Calculated properties

O interstitial near the o-Hf$_{0.5}$Zr$_{0.5}$O$_2$(100)/a-SiO$_2$ interface, 1.0 Å from interface 2 in a-SiO$_2$, bonded to 1 O for q = +2 and to 1 Hf + 1 Si for q = -2
functional: TASK
remark: one site in one model; includes a wider rearrangement of the stack; the defect moves or rebonds away from this site; its depth differs with its charge; the same calculation in HSE06 missed its lab check
effective U for charge state +1: -0.54 eV
effective U for charge state 0: 0.39 eV
effective U for charge state -1: -1.96 eV